Calculated properties

According to r2SCAN molecular dynamics, the recoil ejection of O from the surface of bare non-crystalline HfO₂ (1.19 nm² slab at 0 K, O launched along the outward normal from 2.20 Å below the top atom, 4 bonds to substrate Hf) (remark: not checked against measurements; a learned potential made the glass; from the kinematics of one elastic head-on hit from behind, so not a sputtering threshold) has a binary-collision lower limit on the He ion energy needed for the threshold recoil of 17.3 eV, a binary-collision lower limit on the Ne ion energy needed for the threshold recoil of 11.2 eV, a binary-collision lower limit on the Ar ion energy needed for the threshold recoil of 13.6 eV, a binary-collision lower limit on the Kr ion energy needed for the threshold recoil of 20.6 eV, a binary-collision lower limit on the Xe ion energy needed for the threshold recoil of 28.6 eV and a minimum incident electron energy to transfer the threshold recoil energy of 75.2 keV.